Simulation summary

near-interface C dangling bond (three C–Si back bonds) in SiO2/4H-SiC(11-20) after H addition, d = 0.9 Å into 4H-SiC from interface 1 by HSE (remark: one site in one model; shallow levels aren't counted; a lower structure may be missing) => charge state stable throughout the bandgap of 4H-SiC 0.00 e